Simulation summary

When Sc8Li3Mg (space group Cm) is calculated with r2SCAN+D3(BJ) (remark: doubtful: the cell and its end members may not have kept one structure), the mixing enthalpy with respect to Cmcm Sc2Mg and Cmcm Sc2Li is 6.445 meV atom⁻¹.